{"formula": "C4H14Br2CoN2O6", "sg": "P21/c", "xc": "GGA-PBEsol", "mean distance d_avg of the 5 nearest atoms from the Br site [angstrom]": 2.461}